DFT results

Within DFT-HSE06, a H interstitial next to a Ti-for-Ga substitution in beta-Ga2O3 (defect charge +1, S = 1/2, Ga position (6 × O, d_avg = 2.00 Å), ~C1 point symmetry) is found to have a spin population summed over all Ga atoms of 0.02 electrons, a spin population summed over all H atoms of 0.00 electrons, a spin population summed over all O atoms of 0.07 electrons and a spin population summed over all Ti atoms of 0.91 electrons.